tetragonal CsKPdH2 (110) surface in I4mm, #107, 9.0 Å slab by MACE-MPA-0 (machine-learned potential) -> surface energy per unit area 0.2 J m-2
tetragonal FeNi6 (100) surface in I4/mmm, #139, 6.1 Å slab by EAM (force field) -> surface energy per unit area 2.0 J m-2
orthorhombic Cu2HgGeS2Se2 (110) surface in Fmm2, #42, 5.6 Å slab by PET-MAD-S 1.6+D3(BJ) (machine-learned potential) -> surface energy per unit area 0.6 J m-2
tetragonal BaPtGa3 (100) surface in I4mm, #107, 13.4 Å slab by r2SCAN+D3(BJ)+SOC (remark: doubtful: it includes the strain energy of another functional's geometry) -> surface energy per unit area 1.1 J m-2
tetragonal Fe5Co4 (110) surface in I4/mmm, #139, 11.9 Å slab by DFT-PBEsol -> surface energy per unit area 2.7 J m-2
Zr2Pt2Ga in C2/c, (010) surface, 8.4 Å film by DFT-r2SCAN -> surface energy per unit area 1.8 J m-2
fcc Ni (110) surface, 12.2 Å slab by DFT-PBEsol -> surface energy per unit area 2.7 J m-2; vs measured: Ni (Fm-3m): mean surface energy = 2.28 J/m² (solid-vapor surface)
tetragonal Ti6MoCu (100) surface in I4/mmm, #139, 8.6 Å slab by MACE-MPA-0 (machine-learned potential) -> surface energy per unit area 1.8 J m-2
monoclinic Sc2Pt2Ga3Al (010) surface in Cm, #8, 4.2 Å slab by SevenNet-0 (machine-learned potential) -> surface energy per unit area 1.2 J m-2
Sc4Ir2Si in R-3m, (10-11) surface, 15.4 Å film by r2SCAN+SOC (remark: doubtful: it includes the strain energy of another functional's geometry) -> surface energy per unit area 1.7 J m-2
monoclinic BaNb2O6 (110) surface in C2/m, #12, 10.8 Å slab by DFT-PBEsol -> surface energy per unit area 0.6 J m-2
tetragonal RhAg8 (001) surface in I4/mmm, #139, 8.1 Å slab by PET-OMAD-S (machine-learned potential) -> surface energy per unit area 1.3 J m-2
Al5NP3As in Imm2, (100) surface, 3.8 Å film by rMS-RPBEl -> surface energy per unit area 0.6 J m-2
tetragonal V3Fe2 (110) surface in P4/mmm, #123, 8.1 Å slab by SevenNet-0 (machine-learned potential) -> surface energy per unit area 2.1 J m-2
rhombohedral NbMo6 (0001) surface in R-3m, #166, 6.4 Å slab by DFT-PBEsol -> surface energy per unit area 3.6 J m-2
tetragonal IrRh3 (100) surface in I4/mmm, #139, 9.5 Å slab by DFT (LDA) (remark: doubtful: it includes the strain energy of another functional's geometry) -> surface energy per unit area 3.2 J m-2